Computed values

According to DFT-r2SCAN, the Pt_Pd defect (4-fold site) in La₂Pd₃AgP₄ (space group C222, orthorhombic) (1 in 9) has a lattice constant a of 6.178 Å, a cell parameter along the b axis of 6.188 Å, a c of 9.664 Å, a mean distance between the dopant and its 4 nearest neighbours of 2.537 Å and a relative change in volume per atom of -0.029 %.
At the HISS level, the (110) surface of Mg3TiNi4 (space group P4/mmm) (6.3 Å film) shows a work function of 4.10 eV.
At the r²SCAN+D3(BJ) level, the neutral Ga_In defect (site 1 of 4) in In₄Ga₂Se₅S (space group P3m1, trigonal) (36-atom cell, from the pure elements) shows an E_f of -0.03 eV.
At the DFT-HSE06 level, the (100) surface of BaSbO2Cl (space group Cmcm) (5.8 Å film) shows a conduction band minimum below the vacuum level of 3.34 eV.
According to DFT-r2SCAN, V₃Ag₄ (space group Fmmm, orthorhombic) (remark: doubtful: the cells may differ in a second way, such as a distortion that only some of them made, so their differences needn't come from the stated change) has a mean density of states in a window of roughly ±0.4 eV centred on E_F of 0.855 states/eV per atom.
According to DFT-r2SCAN, Zr8CO3 (space group C2/m) has a lattice constant a of 10.48 Å, a cell parameter along the b axis of 6.585 Å and a c of 7.737 Å.
At the DFT-HSE06 level, the Sc_Zr defect in Zr₃PtNiAuZn₃ (space group P3, trigonal) (1 in 9) shows a mean density of states in a window of roughly ±0.4 eV centred on E_F of 0.491 states/eV per atom.
According to DFT-r2SCAN, Ag12Sn3Sb (space group Fmm2) has a density ρ of 9.685 g/cm3, an average nearest-neighbour interatomic distance of 2.947 Å, a mean Sn–neighbor distance (12 nearest neighbors) of 2.996 Å and a mean Sb–neighbor distance (12 nearest neighbors) of 3.018 Å.
At the PET-OMat-S (machine-learned potential) level, Cu₂CoSiO₅ (space group C2/m, monoclinic) shows a mean atomic volume of 11.8 Å³ per atom.
At the DFT-PBEsol level, ScNbSi(100) surface (space group P4/nmm, tetragonal) (7.7 Å film) shows an E_surf of 2.13 J m-2.
According to rMS-RPBEl, the neutral V_Hg defect (site 1 of 3) in Hg₄Se₃Te (space group Pmn2₁, orthorhombic) (32-atom cell) (remark: doubtful: the moment doesn't fit the electron count, so bands are partly filled on this k-mesh) has a net magnetic moment of the simulation cell (spin only) of 1.203 μB and a largest atomic spin magnetic moment of 0.062 μB.
According to DFT-HSE06, the neutral V_Lu defect in LuSi₂NbO₈ (space group I-4, tetragonal) (60-atom cell, from the pure elements) has an E_f of 16.41 eV.
According to BEEF-vdW, Mg₈AuAl₂ (space group Immm, orthorhombic) has a mean atomic volume of 21.0 Å³ per atom.
According to TASK, a nanosheet of SnZrO₃ (space group R-3, rhombohedral) (1 layer) has a theoretical minimum vertical band gap of 4.431 eV.
At the DFT (LDA) level, the P_O defect in cubic perovskite barium zirconate (4.17% P) shows a net magnetic moment of the simulation cell (spin only) of 1 μB and a largest atomic spin magnetic moment of 0.521 μB.
At the optB88-vdW level, Hf₂Au₃Cu(110) surface (space group P4mm, tetragonal) (4.9 Å film) shows a work function of 4.69 eV.
At the HSEsol level, BaSrAl₂(110) surface (space group Cmcm, orthorhombic) (8.8 Å film) shows a theoretical bandgap energy of 0.00 eV.
According to DFT-HSE06, WC-type ZrSe has a mean density of states in a window of roughly ±0.4 eV centred on E_F of 0.092 states/eV per atom.
According to AM05, the (100) surface of ScZrS (space group P4/nmm) (9.0 Å film) (remark: doubtful: it includes the strain energy of another functional's geometry) has an E_surf of 1.52 J m-2.
At the r²SCAN+SOC level, HfTi₃P₂ (space group I4mm, tetragonal) (remark: doubtful: it includes the strain energy of another functional's geometry) shows an E_f of -1.17 eV atom⁻¹.
According to r²SCAN+SOC, the neutral V_C defect (next to 4 Hf and 2 Ti) in HfTi₂C₂N (space group I4mm, tetragonal) (30-atom cell) has a mean density of states in a window of roughly ±0.4 eV centred on E_F of 0.262 states/eV per atom.
At the DFT-r2SCAN level, LaFe(11-20) surface (space group R-3m, rhombohedral) (3.9 Å film) (remark: doubtful) shows a work function of 3.01 eV.
At the DFT-r2SCAN level, In₂AlAs₂Sb(100) surface (space group I-4m2, tetragonal) (4.3 Å film) shows a conduction band minimum below the vacuum level of 3.60 eV.
At the DFT-HSE06 level, Sc₆SiSe₃S₂(010) surface (space group C2/m, monoclinic) (11.2 Å film) shows a work function of 2.78 eV.
At the PBEsol+DMFT level, FeCoNi3 (space group Cmcm) shows a largest persistent d-electron local moment in the paramagnet of 2.432 μB and a maximum instantaneous local moment of a d shell of 2.694 μB.
At the DFT (LDA) level, a film, in (100) orientation, of BaPdInSn₂ (about 10 Å thick (on the ordered crystal's own axes), with Al for the outermost In) shows a mean density of states in a window of roughly ±0.2 eV centred on E_F of 0.575 states/eV per atom.
According to HSEsol, the Ga_Zn defect in Ag₃ZnIn₃ (space group P6₃/mmc, hexagonal) (1 in 4) has a mean density of states in a window of roughly ±0.4 eV centred on E_F of 0.291 states/eV per atom.
According to MACE-MPA-0 (machine-learned potential), Ge₂Si₂C (space group Cm, monoclinic) has a Debye temperature from elastic constants of 408.4 K.
According to PET-OMat-S (machine-learned potential), a neutral As vacancy (site 1 of 2) in Ga6P3As2Sb (space group Cm) (36-atom cell, from the pure elements) has an E_f of 2.54 eV.
According to DFT-HSE06, ScInTiZnN (space group Pmmm, orthorhombic) has a theoretical bandgap energy of 0.00 eV.
According to DFT (LDA), the neutral As_Ga defect (site 3 of 7) in Ga₇AlAs₈ (space group Cm, monoclinic) (48-atom cell) has a net magnetic moment of the simulation cell (spin only) of 0.000 μB and a largest atomic spin magnetic moment of 0.000 μB.
At the PET-OMat-S (machine-learned potential) level, the neutral V_Ag defect in Sr₂Au₃Ag (space group Cm, monoclinic) (24-atom cell, from the pure elements) shows an E_f of 0.43 eV.